Calculated properties

Task: estimate the r²SCAN on r²SCAN+rVV10 geometries result for a C atom (bonded to 2 H, O and C) of intact adsorbed EtOH on clean monoclinic HfO₂(001) slab (coverage 0.95 per nm²) (remark: the surface is metastable, as it has a lower form; at best metastable, as a reacted form is lower).
Answer: Bader charge of C (ground state) 0.44 e, Bader charge of C (with the core hole, counting its charge) -0.60 e and adsorbate's gain of Bader electrons with the core hole (which overstates the charge transfer) 0.15

Q: What does r²SCAN on r²SCAN+rVV10 geometries give for a C atom (bonded to 3 H and C) of intact adsorbed EtOH on Ru(0001) with a quarter monolayer of atomic oxygen adsorbed at hcp hollows in a (2×2) arrangement (coverage 0.99 per nm²)?
A: The Bader charge of C (ground state) is 0.08 e.

Task: estimate the r²SCAN on r²SCAN+rVV10 geometries result for a C atom (bonded to 3 H and C) of intact adsorbed acetic acid on bare, unpassivated (110) GaAs (coverage 0.74 per nm²).
Answer: Bader charge of C (ground state) 0.05 e, Bader charge of C (with the core hole, counting its charge) -1.14 e and adsorbate's gain of Bader electrons with the core hole (which overstates the charge transfer) 0.19

Q: What does r²SCAN on r²SCAN+rVV10 geometries give for a C atom (in C3H6O; bonded to 3 H and C; one of 2 alike) of reacted acetone (inserted into a surface Si-Si bond) on silicon (100) surface in the 2×1 reconstruction with one chlorine atom bonded to each dimer atom (coverage 0.85 per nm²) (remark: other products may be lower)?
A: The Bader charge of C (ground state) is 0.00 e, the Bader charge of C (with the core hole, counting its charge) is -1.14 e, the adsorbate's gain of Bader electrons with the core hole (which overstates the charge transfer) is 0.24 and the range of the initial-state C 1s shifts over the like atoms (highest less lowest) is 0.18 eV.

Task: estimate the r²SCAN (VASP) result for Al-site C at the (111) ISF in AlSb [No. 216] (charge +1).
Answer: Bader charge of C (on the site nearest the fault plane) -1.0 e, shortest C-Sb distance (on the site nearest the fault plane) 2.317 Å, displacement of C off its site (on the site nearest the fault plane) 0.02 Å, Bader charge of C (far from the fault) -1.0 e, shortest C-Sb distance (far from the fault) 2.323 Å and displacement of C off its site (far from the fault) 0.00 Å

Task: estimate the r²SCAN on r²SCAN+rVV10 geometries result for a C atom (in C2H6Al; bonded to 3 H and Al) of reacted AlMe3 (split into C2H6Al (on O and Zn) and CH3 (on In)) on bare amorphous InGaZnO4 (coverage 0.86 per nm²) (remark: one small patch, and a learned potential made the glass; other products may be lower).
Answer: Bader charge of C (ground state) -0.71 e, Bader charge of C (with the core hole, counting its charge) -1.37 e and adsorbate's gain of Bader electrons with the core hole (which overstates the charge transfer) 0.11

Task: estimate the r²SCAN on r²SCAN+rVV10 geometries result for a C atom (in C5H13O2Si; bonded to 3 H and C) of reacted Si(nPr)(OMe)3 (split into C5H13O2Si (on Mo) and CH3O (on Mo)) on pristine Mo(110) (coverage 0.65 per nm²) (remark: other products may be lower).
Answer: Bader charge of C (ground state) -0.02 e, Bader charge of C (with the core hole, counting its charge) -1.10 e and adsorbate's gain of Bader electrons with the core hole (which overstates the charge transfer) 0.43

Task: estimate the r²SCAN on r²SCAN+rVV10 geometries result for a C atom (in C5H9N2, which has no bond to the surface; bonded to H and 2 N) of reacted 1,3-dimethylimidazol-2-ylidene (turned into C5H9N2 (with H from the slab, with no bond to the surface)) on a-SiO₂ functionalized with OH at 4.1 groups/nm² (coverage 0.69 per nm²) (remark: one small patch, and a learned potential made the glass; the surface is metastable, as it has a lower form; other products may be lower).
Answer: Bader charge of C (ground state) 1.05 e, Bader charge of C (with the core hole, counting its charge) -0.18 e and adsorbate's gain of Bader electrons with the core hole (which overstates the charge transfer) 0.07

Task: estimate the r²SCAN on r²SCAN+rVV10 geometries result for a C atom (bonded to 3 H and C; one of 2 alike) of intact adsorbed HNEt2 on bare, unpassivated (110) RuAl (coverage 1.00 per nm²).
Answer: Bader charge of C (ground state) 0.02 e, Bader charge of C (with the core hole, counting its charge) -1.10 e and adsorbate's gain of Bader electrons with the core hole (which overstates the charge transfer) 0.41

Task: estimate the r²SCAN on r²SCAN+rVV10 geometries result for a C atom (bonded to O and Ru, and to Ti of the surface) of intact adsorbed tricarbonyl(1,3-cyclohexadiene)ruthenium on bare, unpassivated (100) TiN (coverage 0.86 per nm²).
Answer: Bader charge of C (ground state) 0.52 e, Bader charge of C (with the core hole, counting its charge) -0.18 e and adsorbate's gain of Bader electrons with the core hole (which overstates the charge transfer) 1.08

Q: What does r²SCAN on r²SCAN+rVV10 geometries give for a C atom (bonded to 3 H and Al; one of 2 alike) of intact adsorbed AlMe2Cl on NH₂/NH₃-terminated AlN(0001) (3:1, one adsorbate on each top Al atom) (coverage 1.00 per nm²) (remark: the slab has an unscreened polarization field)?
A: The Bader charge of C (ground state) is -0.71 e, the Bader charge of C (with the core hole, counting its charge) is -1.37 e, the adsorbate's gain of Bader electrons with the core hole (which overstates the charge transfer) is 0.10 and the range of the initial-state C 1s shifts over the like atoms (highest less lowest) is 0.05 eV.

Task: estimate the r²SCAN on r²SCAN+rVV10 geometries result for a C atom (bonded to O and Mo; one of 4 alike) of intact adsorbed Mo(CO)6 on bare NiSi(010), in the setting Pnma, whose b is the shortest axis (coverage 0.89 per nm²) (remark: the thin slab distorts; the surface is metastable, as it has a lower form; at best metastable, as a reacted form is lower; a bond of the surface opens).
Answer: Bader charge of C (ground state) 0.90 e, Bader charge of C (with the core hole, counting its charge) 0.26 e, adsorbate's gain of Bader electrons with the core hole (which overstates the charge transfer) 0.90 and range of the initial-state C 1s shifts over the like atoms (highest less lowest) 0.21 eV